Simulation summary

- Be1 H1 N1 [P4/nmm]: vdW-DF-cx calculated band gap 3.26 eV
- Al2 Mg1 N4 Si1 [P2₁]: r²SCAN magnetic moment 0.00 μB per atom
- thorium protactinium telluride (ThPa₂Te₂) [I4/mmm], (103) surface plane: r2SCAN+rVV10 surface energy 0.84 J/m²
- lithium ruthenium nitride (LiRu₇N) [Imm2]: r²SCAN shear modulus 144 GPa, Young's modulus 362 GPa
- Bi2Ta3Te5 [I-43m], temperature: 600, bands: hse06, carriers: holes, doping: 19: phonons at Γ and the response to a field (r2SCAN+rVV10) static permittivity, as AMSET was given it 24.8, polar phonon's effective energy 16 meV
- Cl1 Ga1 S1 [P3m1]: r2SCAN+rVV10 formation energy -1.09 eV per atom
- Th-Co-Bi compound ThCoBi [F4̄3m], temperature: 300, mass of: Bi, mass: 121.8: Boltzmann equation in r2SCAN, with Bi's mass set to 121.8 share of the lattice thermal conductivity that is tunnelling between modes at 300 K by the Boltzmann equation in r2SCAN, with one element's mass changed 2.00 %, share of the heat-carrying phonons' scattering that is by four-phonon collisions at 300 K by the Boltzmann equation in r2SCAN, with one element's mass changed 11.0 %, free path beyond which half of the heat is carried at 300 K by the Boltzmann equation in r2SCAN, with one element's mass changed 25.2 nm, lattice thermal conductivity along a at 300 K by the Boltzmann equation in r2SCAN, with one element's mass changed 9.37 W/(m K), lattice thermal conductivity along b at 300 K by the Boltzmann equation in r2SCAN, with one element's mass changed 9.37 W/(m K), lattice thermal conductivity along c at 300 K by the Boltzmann equation in r2SCAN, with one element's mass changed 9.37 W/(m K)
- V-Ir-Pt compound V₃Ir₂Pt [P4/mmm]: r²SCAN largest atomic moment 0.64 μB, magnetisation 0.00 T, size of the spin polarisation at Fermi level 0.00 %, lead of parallel spins over the best other order -6 meV per magnetic atom
- potassium copper vanadium oxide (K₂CuV₂O₇) [P4̄2₁m]: r2SCAN+U shear modulus 21 GPa, Young's modulus 53 GPa
- TiTa3 [C2/m]: r²SCAN density 13.74 g/cm³, energy above competing phases 36 meV/atom, cohesive energy 7.11 eV/atom, states at Fermi level 1.18 per eV per atom
- Ge1 O13 Pb2 Ta4 [P2₁]: r²SCAN lattice thermal conductivity along a at 300 K by the Boltzmann equation in r2SCAN 1.55 W/(m K), lattice thermal conductivity along b at 300 K by the Boltzmann equation in r2SCAN 1.36 W/(m K), lattice thermal conductivity along c at 300 K by the Boltzmann equation in r2SCAN 1.55 W/(m K), free path beyond which half of the heat is carried at 300 K by the Boltzmann equation in r2SCAN 3.4 nm, mean lattice thermal conductivity with one isotope of each element at 300 K by the Boltzmann equation in r2SCAN 1.49 W/(m K), share of the heat-carrying phonons' scattering that is by four-phonon collisions at 300 K by the Boltzmann equation in r2SCAN 10.8 %
- CaPb2 [P-3m1]: optB86b-vdW calculated band gap 0.00 eV